DFT results

BEEF-vdW on rev-vdW-DF2 geometries run on uncoated GaN(10-10) substrate, ordered monolayer of the phosphonic acid C6H6F9O3P (R-PO(OH)2 → RPO3H* + H*, R = 1H,1H,2H,2H-perfluorohexyl, H* on a surface anion), grafting density 2.03 molecules/nm², 1 per simulation cell (remark: this kind of calculation missed its lab check; such changes were mostly too negative; protons moved, so the layer isn't quite the equation's product) finished: coating-induced vacuum level shift without band bending = 1.21 eV